First-principles data

anatase polymorph of TiO2 with 1 In and 1 V incorporated substitutionally at Ti sites for every 16 formula units, most stable of the configurations tested, unstressed, P1 space group, axes in the ideal anatase setting with a ≤ b by r2SCAN+rVV10 (remark: not checked against measurements; the cell is polar, so this may be a frozen ferroelectric's response; includes local shifts around the defects) → point-charge polarization with formal ionic charges 5.5 μC/cm²
perovskite SrZrO3 with 1 Ca for Zr and 1 O vacancy in 8 formula units, lowest arrangement found, stress-free, space group P1, pseudocubic axes a ≤ b ≤ c by DFT (PBEsol) (remark: not checked against measurements; the cell is polar, so this may be a frozen ferroelectric's response; includes local shifts around the defects) → point-charge polarization with formal ionic charges 4.7 μC/cm²
anatase polymorph of TiO2 with 1 Nd and 1 Ta incorporated substitutionally at Ti sites for every 16 formula units, most stable of the configurations tested, unstressed, P1 space group, axes in the ideal anatase setting with a ≤ b by DFT (PBEsol) (remark: not checked against measurements; functionals disagree on whether it's polar; the cell is polar, so this may be a frozen ferroelectric's response; includes local shifts around the defects) → point-charge polarization with formal ionic charges 5.7 μC/cm²
coherent, periodic (111) multilayer of perovskite-phase BaTiO3 and CaTiO3, 1+1 cation planes per period, relaxed, R3 (#146), axes of the pseudocubic cell with a ≤ b ≤ c by DFT (LDA) (remark: not checked against measurements; the cell is polar, so this may be a frozen ferroelectric's response) → point-charge polarization with formal ionic charges 29.4 μC/cm²